Calculated properties

With DFT (r2SCAN), we obtain for Se substituting for Te (site 3 of 4) in Mo3VTe8 in P-6m2 (1 in 24) a net spin magnetic moment per cell of 3 Bohr magnetons and a maximum site-projected spin moment of 1.232 Bohr magnetons.
Calculations on substitutional chromium on the aluminum site in rhombohedral AlBiO₃ (1-in-8 replacement) with r²SCAN+rVV10 yield a net spin magnetic moment per cell of 3 Bohr magnetons and a maximum site-projected spin moment of 2.510 Bohr magnetons.